{"compound": "Sr₂BiAlO₆", "space_group": "P2₁/c, no. 14", "method": "r2SCAN+rVV10", "net spin moment [μB/atom]": 0.0}
{"compound": "K2CuP", "space_group": "Cmcm", "system": "(010) surface", "method": "HSE06, as a correction to r2SCAN+rVV10", "HSE06 ionisation potential (IP) [eV]": 3.07, "depth of the HSE06 conduction band minimum below the vacuum level [eV]": 1.18}
{"compound": "Ca2Sc2O5", "space_group": "P-3m1", "system": "(10-16) surface", "method": "r2SCAN+rVV10", "remark": "perhaps lowered by a distortion", "surface energy per unit area [J/m²]": 1.1}
{"compound": "Al₃BC", "space_group": "Ibca, no. 73", "method": "DFT (r2SCAN)", "net spin moment [μB/atom]": 0.0}
{"compound": "LaTeBr", "space_group": "Pnma, no. 62", "method": "r2SCAN+rVV10", "density ρ [g/cm3]": 5.34, "energy above the convex hull of competing phases [meV atom⁻¹]": 62, "cohesive energy per atom [eV atom⁻¹]": 4.76}
{"compound": "Sr₅Nb₂O₁₀", "space_group": "Pc, no. 7", "method": "r2SCAN+rVV10", "average volume per atom [Å³/atom]": 15}
{"compound": "WO₃", "space_group": "P4̄2₁m, no. 113", "method": "DFT (r2SCAN)", "density ρ [g/cm3]": 6.73, "energy above the convex hull of competing phases [meV atom⁻¹]": 10, "cohesive energy per atom [eV atom⁻¹]": 6.43, "lab value": "WO3 (P21/c): density = 7.1369 g/cm³ (specific gravity), cohesive energy = 2439.8 kJ/mol (atomisation enthalpy at 298 K)"}
{"compound": "Ta₂Te₃", "space_group": "P6₃/mmc, no. 194", "method": "r2SCAN+rVV10", "net spin moment [μB/atom]": 0.0}
{"compound": "Ca₂Sc₈Pt₉", "space_group": "P4/mmm, no. 123", "method": "DFT (r2SCAN)", "density ρ [g/cm3]": 9.97, "energy above the convex hull of competing phases [meV atom⁻¹]": 33, "cohesive energy per atom [eV atom⁻¹]": 5.81, "DOS(E_F) [per eV per atom]": 0.54}
{"compound": "CaNiP₂O₇", "space_group": "P1̄, no. 2", "method": "r2SCAN+U", "theoretical minimum direct energy gap [eV]": 4.37}
{"compound": "Mn₂TiO₅", "space_group": "P1̄, no. 2", "method": "hybrid DFT (HSE06)", "ΔH_f [eV atom⁻¹]": -2.4}
{"compound": "La₄HfN₅", "space_group": "R3̄m, no. 166", "method": "DFT (r2SCAN)", "average volume per atom [Å³/atom]": 17}